Calculated properties

transition-state theory with Eckart tunneling on PBE0-D3(BJ)//ωB97X-D3(BJ) gives the gas-phase oxidative addition of HBr to Rh(CH2CHCH2)(CO)2 to form RhH(CH2CHCH2)Br(CO)2 (remark: the same calculation in ωB97M-V missed its lab check on rates; may be far slower at low pressure) a decadic logarithm of the reaction rate constant in cm³ per molecule per second at 100 °C in the high-pressure limit of -19.3, a decadic logarithm of the reaction rate constant in cm³ per molecule per second at 200 °C in the high-pressure limit of -18.0, a decadic logarithm of the reaction rate constant in cm³ per molecule per second at 300 °C in the high-pressure limit of -17.2 and a decadic logarithm of the reaction rate constant in cm³ per molecule per second at 400 °C in the high-pressure limit of -16.6.
r2SCAN+rVV10 predicts that the reaction Ga(C2H5)3(g) + H* → Ga(C2H5)2* + C2H6(g) (exchange with a surface group; the molecule's C atom bonds to the surface group's H atom, and the rest of the molecule stays on the surface) at a surface N atom on H-covered InN(000-1) surface (0.75 ML H coverage, 1.30 nm² surface cell) has a Bader charge of the reacting N atom at the transition state of -1.48 e, a Bader charge of the reacting H atom at the transition state of 0.34 e, a Bader charge of the reacting Ga atom at the transition state of 1.38 e and a Bader charge of the reacting C atom at the transition state of -0.33 e.
harmonic transition-state theory on r2SCAN+rVV10//rev-vdW-DF2 gives CH3CHCHN(CH3)CH3_ad → N(CH3)2_ad + CH3CHCH_ad on NiSi(010) (Ni/Si-term., b < a < c) (remark: the same calculation in rev-vdW-DF2 missed its lab check on barriers) a log10 of the rate constant of the forward reaction in s⁻¹ at 200 °C of 6.9, a log10 of the rate constant of the forward reaction in s⁻¹ at 300 °C of 8.2, a log10 of the rate constant of the forward reaction in s⁻¹ at 400 °C of 9.1, a log10 of the site-normalized backward rate constant in s⁻¹ at unit coverages, 300 °C of 0.8 and a base-10 logarithm of the reactive sticking coefficient at 300 °C of 0.0.
r2SCAN+rVV10 predicts that the reaction Zr-O + NH3 → Zr-NH2 + H-O of one molecule with one Zr-O bond in vitreous Zr2Al2O7 (one representative 2.17 Å bond, the attacked zirconium having 8 O neighbours and the leaving O having 1 Al and 2 Zr neighbours at 97° and 112° from the bond, in the reacted configuration) (remark: a learned potential made the glass; other bonds change too; the attacked bond doesn't fully break) has a Bader charge on Zr at the site of attack of 2.63 e, an atoms-in-molecules (AIM) net charge of the leaving oxygen of -1.42 e, a net Bader charge on the reacting molecule's N of -1.38 e and a Bader charge on the transferred H atom of 0.63 e.
HSE06 on r2SCAN geometries gives an O atom (bonded to 1 Ga and 3 Zn; 2.77 Å from the defect) at an O vacancy holding one H (charge -1; as H on metal; the missing O was bonded to 1 In, 1 Ga and 1 Zn; nearest metals Ga at 1.8 Å, Zn at 1.9 Å, Zn at 2.5 Å, In at 2.7 Å and Ga at 3.6 Å) in amorphous indium gallium zinc oxide with an atomic ratio of In:Ga:Zn = 2:1:2 (remark: such values missed their lab check; a learned potential made the glass; it may ionize in a larger cell; metals trap two of the electrons, and in HSE06 such forms are almost never as stable as charge +1) a ¹⁷O quadrupolar coupling constant C_Q of -3.70 MHz.
r²SCAN predicts that one chlorine atom introduced into the amorphous W64B20N16 structure (in one cell, at the most stable site, with nearby atoms W 2.43, W 2.43, W 2.44, W 2.54, N 2.72, N 2.76, W 2.84 Å away) (remark: a most stable site has a host atom moved to another place, and a lower one may have been missed; a learned potential made the glass) has a lowest of the three Cl vibrational frequencies with host atoms fixed of 236 cm^-1, a middle of the three Cl normal-mode frequencies in a rigid host of 305 cm^-1 and a chlorine vibrational wavenumber in the fixed host (highest of three modes) of 323 cm^-1.
HISS predicts that a Cu-on-Sn substitution in rutile tin(IV) oxide [P42/mnm] (net magnetization 4 μB (q = +1), 3 μB (q = 0), metastable geometry for q = 0) (remark: the spin is unsure; such values missed their lab check) has a spectral width of the emission at T = 0 K (e⁻ capture, initial q = +1) of 0.47 eV.
LAK on r2SCAN geometries gives Ce-doped InGaZnO4 (R3m, 11.1% of Zn sites substituted, 1.4×10²¹ cm⁻³) (Ga/Zn layer-ordered crystal, periodic neutral dopants, pristine r2SCAN cell, no SOC) (remark: not checked against measurements) a mean energy of the lowest majority-spin Ce f level in the conduction band (above the valence band edge) of 3.28 eV, a bottom of the lowest majority-spin Ce f level in the conduction band (above the valence band edge) of 3.28 eV, a top of the lowest majority-spin Ce f level in the conduction band (above the valence band edge) of 3.28 eV, a filling of the lowest majority-spin Ce f level in the conduction band of 95 % and a share on Ce of the lowest majority-spin Ce f level in the conduction band of 98 %.
B3LYP-D4/C-PCM predicts that the cleavage of the Hf–O bond by aqueous HF2⁻ in the Hf(OH)F2-OHf(OH)3 cluster model of HfO2 (3 additional explicit water molecules, 1 M etchant, pathway in which the metal first binds the incoming group) (remark: this method missed its lab check; the metal has fewer neighbors than in many solids, so may react far more easily than its film; the metal may hold too few waters; ωB97M-V's barriers on metals are below measured ones; forms with a further bridge, which can be much lower, were left out) has a ΔG at 25 °C from the lower to the upper of the two points defining the ωB97M-V barrier of 66.3 kJ mol⁻¹.
r2SCAN on r2SCAN+rVV10 geometries predicts that a C atom (in C2H5Zn; bonded to 2 H, C and Zn) of the adsorbed product of the step O-H* + ZnEt2 → O-ZnEt* + C2H6 on hydroxylated monoclinic HfO2(001), with 7.6 bridging OH per nm² (coverage 0.95 per nm²) (remark: the product may have lower forms) has a Bader effective charge of carbon in the ground state of -0.28 e, a Bader charge of C with the core hole (hole charge included) of -1.14 e and a Bader electron gain ΔN of the adsorbate in response to core ionization (overestimates the transferred charge) of 0.17.
r²SCAN predicts that InGaZnO4 (R3m) with Hf on 4% of the Zn sites (4.9×10²⁰ cm⁻³) (crystal with Ga and Zn in separate layers, periodic array of neutral dopants, at the undoped r2SCAN lattice, no spin-orbit coupling) (remark: not checked against measurements) has an average energy above the valence band maximum of the Hf d level in the conduction band of 5.20 eV, an E_min − E_VBM for the Hf d level in the conduction band of 5.18 eV, a Hf d-level top in the CB (relative to VBM) of 5.25 eV, a Hf d-level occupancy (level in the CB) of 0.0 % and a Hf weight (Hf d level in CB) of 42 %.
LAK on r2SCAN geometries predicts that an O atom (bonded to 3 In and 1 Zn at 2.04 to 2.31 Å) in amorphous indium gallium zinc oxide with an atomic ratio of In:Ga:Zn = 2:3:1 (pristine, quenched model 4) (remark: such values missed their lab check; a learned potential made the glass) has a ¹⁷O quadrupolar coupling constant C_Q of -3.62 MHz.